Computed values

Task: estimate the DFT (r2SCAN) result for CaMgSn3S8 (space group R3m, #160).
Answer: formation energy -0.91 eV per atom